r2SCAN+rVV10 predicts that Bi2MnSnS6 [R3] has a volumetric mass density of 5.47 g/cm^3, an E_compound − E_competing phases of 75 meV/atom and a crystal binding energy relative to isolated atoms of 3.58 eV/atom.

r2SCAN predicts that GaCu3O3 [P1, no. 1] has a volumetric mass density of 6.74 g/cm^3, an E_compound − E_competing phases of 50 meV/atom, a crystal binding energy relative to isolated atoms of 4.33 eV/atom and a DOS at EF of 0.10 per eV per atom.

r2SCAN gives InGe3N5 [Pca2_1, no. 29] a volumetric mass density of 5.68 g/cm^3, an E_compound − E_competing phases of 57 meV/atom and a crystal binding energy relative to isolated atoms of 4.31 eV/atom.

r2SCAN predicts that In5RuTcMg3 [R3m, no. 160] (treated as non-magnetic) has a volumetric mass density of 5.84 g/cm^3 and a crystal binding energy relative to isolated atoms of 3.09 eV/atom.

r2SCAN+rVV10 predicts that RuBiF7 [P2_1/c, no. 14] has a volumetric mass density of 6.40 g/cm^3, an E_compound − E_competing phases of 26 meV/atom and a crystal binding energy relative to isolated atoms of 3.96 eV/atom.

r2SCAN+rVV10 predicts that Au4S [P-43m, no. 215] (treated as non-magnetic) has a volumetric mass density of 13.78 g/cm^3 and a crystal binding energy relative to isolated atoms of 3.62 eV/atom.

r2SCAN predicts that Al2PrLaO6 [Pmma, no. 51] has a volumetric mass density of 6.59 g/cm^3 and an E_compound − E_competing phases of 1 meV/atom.

r2SCAN predicts that Mo3V5Zr4 [P-6m2, no. 187] has a volumetric mass density of 7.18 g/cm^3, an E_compound − E_competing phases of 42 meV/atom, a crystal binding energy relative to isolated atoms of 5.29 eV/atom and a DOS at EF of 0.99 per eV per atom.

r2SCAN predicts that Zn2Co3Mg [R3m, no. 160] has a volumetric mass density of 6.95 g/cm^3, an E_compound − E_competing phases of 93 meV/atom, a crystal binding energy relative to isolated atoms of 3.13 eV/atom and a DOS at EF of 0.50 per eV per atom.

r2SCAN+U gives nickel orthotitanate [Fd-3m, no. 227] a volumetric mass density of 5.23 g/cm^3.

r2SCAN+rVV10 gives Ti2NiTe5 [P6_3/mmc, no. 194] a volumetric mass density of 6.69 g/cm^3, an E_compound − E_competing phases of 141 meV/atom, a crystal binding energy relative to isolated atoms of 3.95 eV/atom and a DOS at EF of 0.61 per eV per atom.

r2SCAN gives GaIn2Mg [Pmm2, no. 25] a volumetric mass density of 5.71 g/cm^3, an E_compound − E_competing phases of 6 meV/atom, a crystal binding energy relative to isolated atoms of 2.44 eV/atom and a DOS at EF of 0.26 per eV per atom.

r2SCAN+rVV10 gives HfP2Se6 [P4_2/m, no. 84] a volumetric mass density of 4.91 g/cm^3 and a crystal binding energy relative to isolated atoms of 3.88 eV/atom.

r2SCAN predicts that CaBaSb2Te5 [Cmcm, no. 63] (treated as non-magnetic) has a volumetric mass density of 5.52 g/cm^3 and a crystal binding energy relative to isolated atoms of 3.18 eV/atom.

r2SCAN+rVV10 gives Sn2MgSb2 [C2, no. 5] (treated as non-magnetic) a volumetric mass density of 4.88 g/cm^3 and a crystal binding energy relative to isolated atoms of 3.01 eV/atom.

r2SCAN predicts that AgBa2C [Pbam, no. 55] has a volumetric mass density of 4.54 g/cm^3, an E_compound − E_competing phases of 114 meV/atom, a crystal binding energy relative to isolated atoms of 3.72 eV/atom and a DOS at EF of 0.81 per eV per atom.

r2SCAN gives GaCuTi6 [P-4m2, no. 115] a volumetric mass density of 5.53 g/cm^3, an E_compound − E_competing phases of 24 meV/atom, a crystal binding energy relative to isolated atoms of 4.55 eV/atom and a DOS at EF of 0.94 per eV per atom.

r2SCAN+U gives VCa2O4 [Cmce, no. 64] a volumetric mass density of 3.90 g/cm^3 and an E_compound − E_competing phases of 12 meV/atom.

r2SCAN predicts that Ga2MgO2 [P-3m1, no. 164] has a volumetric mass density of 4.80 g/cm^3, an E_compound − E_competing phases of 280 meV/atom, a crystal binding energy relative to isolated atoms of 4.24 eV/atom and a DOS at EF of 0.12 per eV per atom.

r2SCAN+U+rVV10 gives SnCoBi2O6 [P2_1, no. 4] a volumetric mass density of 8.90 g/cm^3 and an E_compound − E_competing phases of 43 meV/atom.

r2SCAN+rVV10 predicts that Zn2RuRe2P3 [I4mm, no. 107] has a volumetric mass density of 10.44 g/cm^3, an E_compound − E_competing phases of 228 meV/atom, a crystal binding energy relative to isolated atoms of 4.76 eV/atom and a DOS at EF of 0.25 per eV per atom.

r2SCAN gives SnRuLa3 [Pnma, no. 62] a volumetric mass density of 6.61 g/cm^3, an E_compound − E_competing phases of 45 meV/atom, a crystal binding energy relative to isolated atoms of 4.86 eV/atom and a DOS at EF of 0.69 per eV per atom.

r2SCAN+U gives OsFe2Mn2F15 [R-3c, no. 167] a volumetric mass density of 4.32 g/cm^3 and an E_compound − E_competing phases of 16 meV/atom.

r2SCAN+rVV10 predicts that HfAl2Se5 [C2/m, no. 12] has a volumetric mass density of 5.18 g/cm^3, an E_compound − E_competing phases of 17 meV/atom and a crystal binding energy relative to isolated atoms of 4.65 eV/atom.